First-principles data

r²SCAN+rVV10 gives rutile-type TiO2 ((101) film at +1% biaxial strain, space group P1, the ideal rutile cell's axes) (remark: not checked against measurements; its symmetry isn't settled) a lattice parameter along the a axis of 4.609 Å, a unit-cell edge length b of 4.630 Å, a length of lattice vector c of 2.945 Å, a unit-cell volume per formula unit (V/Z) of 31.41 Å³ and a maximum deviation of the cell angles from 90° of 0.8 deg.